Computed values

Formula, Space group, Case, experiment, Method, Remark, Bulk modulus [GPa]
AuC4Cs2Cu, P4/mmm, -, -, GGA-PBEsol, -, 32
Ba2KP2Rb, P-4m2, -, -, r²SCAN, -, 25
Ag2Au4Cd3, C2/m, -, -, GGA-PBEsol, -, 117
CoMn5, P-62m, -, -, MEAM (force field), -, 148
NiV2S4, C2/m, on the lattice of NiAl2S4, -, r²SCAN, "doubtful: the cells may be in different spin or electronic states, so their differences needn't come from the stated change", 76
AgCu4Ta, F-43m, -, -, GGA-PBEsol, -, 186
Co2Fe4MnNi, I4/mmm, -, -, GGA-PBEsol, -, 199
Co2Pt7, P-31m, -, -, r²SCAN, -, 245
I3O9Y, P2_1/c, -, -, r²SCAN, -, 28
AlGa2Hf, P4/mmm, -, -, MACE-MPA-0 (machine-learned potential), -, 110
Cs3NbO8, I-42m, -, -, r²SCAN, -, 31
AuMn3Ti2, P6_3/mmc, -, -, r²SCAN, -, 209
Al5Co4Zr, P4/mmm, -, -, MACE-MPA-0 (machine-learned potential), -, 164
barium metasilicate (BaSiO3), R-3m, -, -, BLYP, -, 124
LaScO, P4/nmm, -, -, r²SCAN, -, 54
oxygen (O), Cmcm, unrelaxed symmetry: Cmcm, "O2 (γ, Pm-3n): bulk modulus = 2.24 GPa (54 K, from elastic constants)", rVV10, -, 17
AlGaN5ScY2, Cm, -, -, GGA-PBEsol, -, 138
Zr2MnIn, P4/mmm, -, -, vdW-DF2, -, 92
CuMnPO5, P-1, -, -, MACE-MPA-0 (machine-learned potential), -, 83
AgLaMgSn2, I-4m2, -, -, PET-MAD-S 1.6 (machine-learned potential), -, 63
LiMgPbPd, F-43m, -, -, r²SCAN, -, 69
Ga3SnY4, Pmm2, -, -, PET-OMat-S (machine-learned potential), -, 65
C2N2S3, Pnma, -, -, r²SCAN+D3(BJ), -, 12
As3SSc4, Cmmm, -, -, SevenNet-l3i5 (machine-learned potential), -, 80